Simulation summary

amorphous InGaZnO4 of low density (5.24 g/cm³), In atom (bonded to 6 O; to 5 O without the defect; 3.69 Å from the defect) at interstitial H (charge -1; as a hydroxyl; nearest metals Ga at 2.5 Å, In at 2.6 Å, In at 2.8 Å, In at 2.8 Å and In at 3.1 Å) by LAK on r2SCAN geometries (remark: such values missed their lab check, which had only other elements; a learned potential made the glass; metals trap two of the electrons, and in HSE06 such forms are almost never as stable as charge +1) → ¹¹⁵In NMR quadrupolar coupling parameter C_Q -196 MHz